[r2SCAN with HSE06 band edges] tetragonal ordered Mg0.5Cd0.5SiP2 (space group I-4), Dy atom occupying a Cd lattice site (Dy_Cd), Δμ at the growth limit of lowest defect ΔHf: E_f(q = +1, EF = E_VBM) = 0.35 eV, E_f(q = 0, EF = E_VBM) = 2.35 eV, E_f(q = -1, EF = E_VBM) = 4.79 eV
[r2SCAN+rVV10 with HSE06 band edges] ZB indium arsenide, F atom occupying an As lattice site (F_As), Δμ at the growth limit of lowest defect ΔHf (remark: further charges may be stable): E_f(q = +2, EF = E_VBM) = 0.88 eV, E_f(q = 0, EF = E_VBM) = 1.47 eV